Formula  Space group  Theory  Result
Al2Zn2Cu3  R-3m  r2SCAN meta-GGA  3d-projected local density of states at the Fermi level per eV per copper atom 0.077; 3d-projected local density of states at the Fermi level per eV per zinc atom 0.008; 3p-projected local density of states at the Fermi level per eV per aluminum atom 0.37
PdIrLa2As2O2  P-4m2  r2SCAN meta-GGA  5d-projected local density of states at the Fermi level per eV per lanthanum atom 0.18; 4f-projected local density of states at the Fermi level per eV per lanthanum atom 0.056; 5d-projected local density of states at the Fermi level per eV per iridium atom 1.15; 4d-projected local density of states at the Fermi level per eV per palladium atom 0.52; 4s-projected local density of states at the Fermi level per eV per arsenic atom 0.010; 4p-projected local density of states at the Fermi level per eV per arsenic atom 0.53
Ca2Ag  Pnma  r2SCAN meta-GGA  3d-projected local density of states at the Fermi level per eV per calcium atom 0.55; 4d-projected local density of states at the Fermi level per eV per silver atom 0.023
RhLa4Ge  C2/c  r2SCAN meta-GGA  5d-projected local density of states at the Fermi level per eV per lanthanum atom 0.74; 4f-projected local density of states at the Fermi level per eV per lanthanum atom 0.081; 4d-projected local density of states at the Fermi level per eV per rhodium atom 0.21; 4s-projected local density of states at the Fermi level per eV per germanium atom 0.028; 4p-projected local density of states at the Fermi level per eV per germanium atom 0.25
Sc3AsP2  Pnma  r2SCAN meta-GGA  3d-projected local density of states at the Fermi level per eV per scandium atom 0.13; 4s-projected local density of states at the Fermi level per eV per arsenic atom 0.00; 4p-projected local density of states at the Fermi level per eV per arsenic atom 0.097; 3p-projected local density of states at the Fermi level per eV per phosphorus atom 0.082
In5Zr6Hf  P2/m  r2SCAN meta-GGA  5d-projected local density of states at the Fermi level per eV per hafnium atom 1.08; 4d-projected local density of states at the Fermi level per eV per zirconium atom 1.07; 5s-projected local density of states at the Fermi level per eV per indium atom 0.020; 5p-projected local density of states at the Fermi level per eV per indium atom 0.30
SrPd6As4  P-6m2  r2SCAN meta-GGA  4d-projected local density of states at the Fermi level per eV per strontium atom 0.34; 4d-projected local density of states at the Fermi level per eV per palladium atom 0.41; 4s-projected local density of states at the Fermi level per eV per arsenic atom 0.087; 4p-projected local density of states at the Fermi level per eV per arsenic atom 0.57
U2AsON  P3m1  r2SCAN meta-GGA  6d-projected local density of states at the Fermi level per eV per uranium atom 0.052; 5f-projected local density of states at the Fermi level per eV per uranium atom 0.77; 4s-projected local density of states at the Fermi level per eV per arsenic atom 0.003; 4p-projected local density of states at the Fermi level per eV per arsenic atom 0.042; 2p-projected local density of states at the Fermi level per eV per oxygen atom 0.015; 2p-projected local density of states at the Fermi level per eV per nitrogen atom 0.013